First-principles data

| compound | space group | functional | electronic DOS in a window of about ±0.4 eV centered on the Fermi energy [states/eV per atom] | spin polarization near E_F [%] | maximum site-projected spin moment [Bohr magnetons] |
|---|---|---|---|---|---|
| Fe5NiO8 | F-43m | WC | 0.703 | -14.15 | 3.388 |